DFT (r2SCAN) gives the Ba–Ba complex (Ba_Hf–Ba_Hf) in monoclinic HfO₂ (0 charge state, on the oxygen site with 3 hafnium neighbors between 2.04 and 2.14 Å) a Bader charge of O (mean over 2 atoms 4.4 Å from the defect's centre) of -1.36 e and a Bader charge of O (mean over 2 atoms 5.7 Å from the defect's centre) of -1.33 e.
DFT (r2SCAN) gives a substitutional P impurity at the Ge site (P_Ge) in zinc-blende SiGe (F4̄3m) (an ordered alloy, charge +1, Td symmetry, local vibrational mode: the highest of 2, 3-fold degenerate) a harmonic wavenumber of 424 cm-1 and a harmonic wavenumber (64-site cell, one k-point) of 427 cm-1.
DFT (r2SCAN) predicts that an O atom (bonded to 2 Ga and 1 Zn; 2.65 Å from the defect) at an O vacancy (charge +2; the missing O was bonded to 1 In and 2 Ga; nearest metals Ga at 2.0 Å, In at 2.4 Å, Ga at 3.0 Å, Ga at 3.1 Å and Ga at 3.2 Å) in amorphous InGaZnO_x (In/Ga/Zn molar ratio 1/2/1) (remark: such values missed their lab check; a learned potential made the glass) has a quadrupole coupling C_Q of ¹⁷O of 4.91 MHz and a field-gradient asymmetry η of 0.42.
DFT (r2SCAN) predicts that the vacancy–N complex (V_P–N_P) in ZB InP (ground-state configuration in each charge state) has a relaxation volume (charge +1, Fermi level at the valence band top) of -32.4 Å³, a relaxation volume (charge +1, Fermi level at the conduction band bottom) of -18.7 Å³, a slope of the formation energy with tensile biaxial strain in the (001) plane (charge +1, Fermi level at the valence band top, minimum over orientations) of 75 meV/%, a slope of the formation energy with tensile biaxial strain in the (001) plane (charge +1, Fermi level at the valence band top, maximum over orientations) of 172 meV/%, a slope of the formation energy with tensile strain under uniaxial stress along [110] (charge +1, Fermi level at the valence band top, minimum over orientations) of 14 meV/% and a slope of the formation energy with tensile strain under uniaxial stress along [110] (charge +1, Fermi level at the valence band top, maximum over orientations) of 123 meV/%.
r²SCAN on HSE06 geometries gives the Sc–B complex (Sc_Al–B_Al) in wurtzite AlN (charge +1, spin 1/2, about Cs symmetry, nucleus: N with 4 Al at 1.87 to 1.90 Å, 2.91 Å from the atom with the most spin, mean of 2 alike) (remark: in a test radical the isotropic part was over 25% off the all-electron value) an isotropic ¹⁴N hyperfine coupling a of 4.39 MHz and an axial ¹⁴N hyperfine coupling b (A∥ = a + 2b) of 2.76 MHz.
optB86b-vdW on r²SCAN geometries predicts that a substitutional Mo impurity at the Nb site (Mo_Nb) in NbAl₃ (I4/mmm) (element-rich limits at μi = μi(pure element) or where a vacancy formation energy reaches zero, other compounds neglected) (remark: not checked against measurements) has a solution energy (Nb-rich, Mo from bulk Mo) of 0.45 eV and a solution energy (Al-rich, Mo from bulk Mo) of -1.22 eV.
ωB97M-V/SMD//B3LYP-D4 gives Si–C bond cleavage in the low-k organosilicate cluster model Si(OSiH₃)(OH)₂–CH₃ by F⁻ with NH₄⁺ in aqueous solution (3 additional explicit water molecules, 1 M preassociated etchant, associative pathway) (remark: this method missed its lab check) a Gibbs energy of the reactant complex relative to the separated reactants (25 °C) of 19.4 kJ/mol, a Gibbs energy of the first transition state relative to the separated reactants (Si-F forms, 25 °C) of 52.9 kJ/mol, a Gibbs energy of the intermediate relative to the separated reactants (adduct, 25 °C) of 39.4 kJ/mol, a Gibbs energy of the second transition state relative to the separated reactants (Si-C breaks and H transfer, 25 °C) of 164.4 kJ/mol and a Gibbs energy of the product complex relative to the separated reactants (25 °C) of -66.8 kJ/mol.
RPBE//rev-vdW-DF2 gives the surface reaction CH₃OH* → CH₃* + OH* on the (111) facet of Ir precovered with 1.9 acac nm⁻² (1.61 nm² cell, acac: acetylacetonate) (remark: the barrier may be too high, as the path starts above the reactants' lowest state; only an estimate, as no saddle converged; the reactant is unbound in this method, so this means little) an activation barrier from the adsorbed reactant of 2.15 eV.
rev-vdW-DF2 gives AlHF adsorbed on Al/Ru-terminated RuAl(110) (remark: this method missed its lab check) a formation energy (against Al(s) and HF(g)) of -3.52 eV.
PBEsol with a finer k-mesh on r²SCAN+rVV10 geometries predicts that a shorted capacitor of polar (Pca21) Hf0.5Zr0.5O2 (111) between Ir(111) electrodes (6 cation planes thick, ordered alloy, fcc Ir strained to fit the film, abrupt single-domain model, polarization counted from cubic fluorite, polarized from bottom to top, with one O vacancy in the outermost layer at the top interface, one per 45 Å², neutral cell) (remark: not checked against measurements) has a vacancy formation energy (relative to O2 at 0 K, uncorrected) of 3.13 eV.
DFT (r2SCAN) predicts that Mg on Si's site next to Sc on Si's site in 4H-SiC (P63mc) (4H polytype, charge -1, Cs symmetry, local vibrational mode: the highest of 3, mostly of atoms other than the defect's Mg, in a phonon gap) (remark: the ground state's spin is unsure) has a share of the mode's kinetic energy (on a C 2.05 Å from the defect's Mg) of 0.29, a share of the mode's kinetic energy (on a nearby C, the highest in share of 3 such) of 0.17, a share of the mode's kinetic energy (on a nearby C, the 2nd highest in share of 3 such) of 0.16, a share of the mode's kinetic energy (on a nearby C, the 3rd highest in share of 3 such) of 0.05 and a share of the mode's kinetic energy (on the defect's Mg) of 0.04.
DD-r²SCAN predicts that the C–C complex (C_Si–C_O) in quartz (SiO₂) (P3₂21) (ground-state configuration in each charge state) (remark: depends on the cell's size; not checked against measurements) has a lowest principal value of the elastic dipole (positive if it expands the crystal) (charge 0) of -12.7 eV, a middle principal value of the elastic dipole (positive if it expands the crystal) (charge 0) of 0.8 eV and a highest principal value of the elastic dipole (positive if it expands the crystal) (charge 0) of 9.3 eV.
DFT (r2SCAN) predicts that the bcc Mo Σ19 (116)[11̄0] symmetric tilt grain boundary containing As (solute coverage of one atom per 0.61 nm²) (remark: not checked against measurements) has a free-surface segregation energy from a substitutional site in bulk Mo (negative if bound) (solute left where the cleavage finds it) of -3.20 eV.
r²SCAN ΔSCF on HSE06 geometries gives a Si atom (bonded to 3 Si at 2.39 to 2.44 Å; 0.0 Å from the defect's centre; 0.2 Å into the Si from the Si/SiO2 interface at the channel's upper face) at a Si dangling bond (backed by three Si) (charge -1; 0.2 Å into the Si from the Si/SiO2 interface at the channel's upper face) in a stack of Si(001)/SiO₂/Hf₀.₅Zr₀.₅O₂ stack (remark: atoms' shifts narrowly missed their lab check; one small model of the interface; the frozen core made Si's shifts 12% too large in test molecules) a core-level Si 2p binding-energy shift (relative to the same atom without the defect) of -1.47 eV.
transition-state theory with Eckart tunneling on PBE0-D3(BJ)//ωB97X-D3(BJ) gives the gas-phase protolysis SiH(CH3)3 + CH3C(O)OH → Si(CH3)3(OC(CH3)(O)) + H2 (remark: the same calculation in ωB97M-V missed its lab check on rates) a log10 of the rate constant in cm³ molecule⁻¹ s⁻¹ (100 °C, high-pressure limit) of -28.8, a log10 of the rate constant in cm³ molecule⁻¹ s⁻¹ (200 °C, high-pressure limit) of -25.8, a log10 of the rate constant in cm³ molecule⁻¹ s⁻¹ (300 °C, high-pressure limit) of -23.9 and a log10 of the rate constant in cm³ molecule⁻¹ s⁻¹ (400 °C, high-pressure limit) of -22.4.
hybrid DFT (HSE06) gives the As interstitial (Asᵢ) in GaAlSb₂ (P4̄m2) (ordered alloy, chemical potentials referenced to the elemental phases) (remark: a lower state may be missing; not checked against measurements) a formation energy with Fermi level in mid gap of 2.55 eV, a most stable charge with Fermi level in mid gap of -1 e, a formation energy with Fermi level at valence band top (charge +1) of 2.04 eV and a formation energy with Fermi level at valence band top (charge -1) of 3.09 eV.